[harmonic transition-state theory on RPBE//rev-vdW-DF2] dissociation of adsorbed HCHO into adsorbed CH2 and O on CH2CHCH2-precovered Ru(0001) (2.9 CH2CHCH2 per nm²), supercell area of 1.02 nm² (remark: any barrier to entering the layer is left out): log10 of the probability of reaction per impinging gas molecule at 300 °C, provided the layer does not block it = -6.9
[harmonic transition-state theory on rev-vdW-DF2] the reaction Co(CO)3(NO)* → Co(CO)2(NO)* + CO* on Co/Si-terminated CoSi(100) precovered with 6.8 Cl per nm², 1.17 nm² cell (remark: this method missed its lab check on clean surfaces' barriers; the surface itself rearranges; the layer rearranges into a higher form than its reference, and a lower one may exist; may be too fast, as any rise to the separated fragments isn't counted): log10 of the probability of reaction per impinging gas molecule at 300 °C, provided the layer does not block it = -4.4
[harmonic transition-state theory on RPBE//rev-vdW-DF2] dissociation of adsorbed CH3CH2I into adsorbed CH2CH2I and H on C6H6-precovered Mo(110) (1.7 C6H6 per nm²), supercell area of 1.75 nm² (remark: any barrier to entering the layer is left out; the saddle is mainly another motion than the bond's breaking; may be too fast, as any rise to the separated fragments isn't counted; a reactant or product has no intact minimum; further bonds break past the saddle): log10 of the probability of reaction per impinging gas molecule at 300 °C, provided the layer does not block it = -2.5
[harmonic transition-state theory on optB88-vdW//rev-vdW-DF2] the reaction HCOOH* → CHOH* + O* on Ir(211) precovered with 1.6 acac per nm², 1.82 nm² cell, acac: acetylacetonate (remark: the same calculation in rev-vdW-DF2 missed its lab check on clean surfaces' barriers; the layer has a lower arrangement that the search missed; counts from the reactant's rearranged layer; the top may be too high, as its layer is in a higher form than the reactant's; the search may have missed a lower arrangement of the layer; any barrier to entering the layer is left out): log10 of the probability of reaction per impinging gas molecule at 300 °C, provided the layer does not block it = -2.1
[harmonic transition-state theory on RPBE//rev-vdW-DF2] reaction Rh(EtCp)(chd)* → Rh(cyclo[C(CHCH3)CHCHCHCH])(chd)* + H* on Rh(111) precovered with 7.6 O per nm², 1.57 nm² cell, chd: 1,3-cyclohexadiene (remark: the layer has a lower arrangement that the search missed; the barrier may be too high, as the path starts above the reactants' lowest state; counts from the reactant's rearranged layer; the top may be too high, as its layer is in a higher form than the reactant's; the search may have missed a lower arrangement of the layer; any barrier to entering the layer is left out; may be too fast, as any rise to the separated fragments isn't counted): log10 of the probability of reaction per impinging gas molecule at 300 °C, provided the layer does not block it = -22.7
[harmonic transition-state theory on optB88-vdW//rev-vdW-DF2] Si2Cl6* → SiCl2SiCl3* + Cl* step on Si-terminated NbSi2(10-12) at a CH3O precoverage of 3.9 nm⁻², supercell area of 1.53 nm² (remark: the same calculation in rev-vdW-DF2 missed its lab check on clean surfaces' barriers; the layer rearranges into a higher form than its reference, and a lower one may exist; any barrier to entering the layer is left out; may be too fast, as any rise to the separated fragments isn't counted): log10 of the probability of reaction per impinging gas molecule at 300 °C, provided the layer does not block it = -1.5